DFT results

With DFT (PBEsol), we obtain for hexagonal IrCe (P63/mmc) (remark: without LO-TO splitting) an ω_max(Γ) of 171 cm^-1.
With DFT (PBEsol), we obtain for tetragonal AgNaCl2 (P-4m2) (remark: without LO-TO splitting) an ω_max(Γ) of 210 cm^-1.
With HSEsol, we obtain for tetragonal ZnCoPtZr (I-4m2) (remark: without LO-TO splitting) an ω_max(Γ) of 223 cm^-1.
With MEAM (force field), we obtain for L11 CuPt (remark: without LO-TO splitting) an ω_max(Γ) of 170 cm^-1.